First-principles data

Sc3GaIn2N6 (Pm) by RPBE (remark: doubtful: it includes the strain energy of another functional's geometry) -> energy of mixing from Sc2InN3 and Ga2InN3 in the P21/m structure 30.40 meV/atom